| Formula | Case | Functional | Remark | Result |
|---|---|---|---|---|
| a-SiO2 (4.1 OH/nm²) | reaction O-H* + Ru(EtCp)2 → O-Ru(EtCp)* + EtCpH (Ru(EtCp)2 = bis(ethylcyclopentadienyl)ruthenium) at a full inhibitor layer of acetic acid (bound by AcOH + OH* → C2H3O2* + H2O; 3.4 per nm²), less one molecule per cell,, lateral cell area 1.45 nm², under 10 Pa of gas | transition-state theory on optB88-vdW//r2SCAN+rVV10 | not checked against measurements; one patch of a glass that a learned potential made; the slab has a lower form; with estimated vibrations | log10 of the net rate per site in s⁻¹, ignoring competing reactions (150 °C) -13.7; log10 of the net rate per site in s⁻¹, ignoring competing reactions (250 °C) -11.7 |
| a-HfO2 (6.7 OH/nm²) | reaction O-H* + InMe3 → O-InMe2* + CH4 (InMe3 = trimethylindium) at a full inhibitor layer of (dimethylamino)trimethylsilane (bound by SiMe3(NMe2) + H* → SiC3H9* + C2H7N; 2.5 per nm²), lateral cell area 1.19 nm², under 10 Pa of gas | transition-state theory on HSE06-D3(BJ)//r2SCAN+rVV10 | not checked against measurements; one patch of a glass that a learned potential made; with estimated vibrations | log10 of the net rate per site in s⁻¹, ignoring competing reactions (150 °C) -1.1; log10 of the net rate per site in s⁻¹, ignoring competing reactions (250 °C) -1.6; log10 of the net rate per site in s⁻¹, ignoring competing reactions (350 °C) -2.0 |